First-principles data

[r²SCANh] Ga15AlAs12P4 (No. 160): calculated VBM–CBM gap = 1.90 eV
[r²SCAN] Fe8Al3 (No. 12): calculated VBM–CBM gap = 0.00 eV
[HSE06] C4N4Te (No. 19): calculated VBM–CBM gap = 2.25 eV
[r²SCAN+rVV10] Li15Mg4Ge (No. 123): calculated VBM–CBM gap = 0.00 eV
[r²SCAN] cubic pyrochlore Sc2Ge2O7: calculated VBM–CBM gap = 4.25 eV
[HSEsol] Cd16Zn7SnSe16S8 (No. 6): calculated VBM–CBM gap = 1.18 eV
[r²SCANh] Lu7BiTa8O32 (No. 5): calculated VBM–CBM gap = 4.90 eV
[HSE06] As2Te2S (No. 166): calculated VBM–CBM gap = 1.01 eV
[r²SCAN+U] InMoO4 (No. 65): calculated VBM–CBM gap = 1.59 eV
[r²SCAN+rVV10] Al4SnO7 (No. 31): calculated VBM–CBM gap = 3.92 eV
[r²SCAN+rVV10] La4Bi2Te (No. 122): calculated VBM–CBM gap = 0.00 eV
[DD-r²SCANH with spin-orbit coupling] In7Te10 (No. 155): calculated VBM–CBM gap = 1.88 eV